Simulation summary

According to PBE0@PBE, ordered YIn0.5Ga0.5O3 in P-6m2, #187 (+2% uniaxial strain along [11-20]) has a theoretical minimum direct energy gap of 4.974 eV. According to DFT-PBEsol, YSc2GaN4 in Cm (at 8 GPa) has an electron band mass of 0.28 m₀. At the DFT-PBEsol level, HfTiSi4 in Amm2 (+2% uniaxial strain along [001]) shows an a-axis length of 3.588 Å, a lattice constant b of 3.566 Å, a c-axis lattice parameter of 14.16 Å, a ρ of 6.210 g/cm^3, a mean NN distance of 2.517 Å and a smallest first-neighbour distance of titanium of 2.590 Å. At the rev-vdW-DF2 level, SiCN2H5BrCl2 in Pmm2, #25 (at 1 GPa) shows an electron band mass of 0.30 m₀. According to DFT-r2SCAN, a 2D slab of MoSTe (+2% biaxial strain in its plane) has a theoretical Eg of 0.69 eV. According to PBE+U, Lu2GdFe7Si2 in P6_3/mmc, #194 has a net spin moment of 0.35 μB per atom. At the PET-OMat-S (machine-learned potential) level, ordered Cd0.875Zn0.125Se in P3m1, #156 shows an E_form of -0.62 eV/atom. At the DFT-PBEsol level, NbV in Cmmm, #65 (+2.4% biaxial strain in the (010) plane, other dimensions held) shows an average DOS within approximately ±0.2 eV of the Fermi level of 1.710 states/eV per atom, a mean carrier speed at the Fermi energy of 3.840 10⁵ m/s and a mean in-plane stress (negative in compression) of 8.362 GPa.